Calculated properties

## tetragonal Sr$_2$Ir$_3$AuSb$_4$ (P-4m2)
r²SCAN results
n(Ir 5d) per atom summed over filled states: 8.4
centroid of the occupied Ir 5d PDOS (E$_F$ = 0): -2.62 eV
n(Au 5d) per atom summed over filled states: 9.7
centroid of the occupied Au 5d PDOS (E$_F$ = 0): -5.27 eV
n(Sb 5s) per atom summed over filled states: 1.6
centroid of the occupied Sb 5s PDOS (E$_F$ = 0): -10.21 eV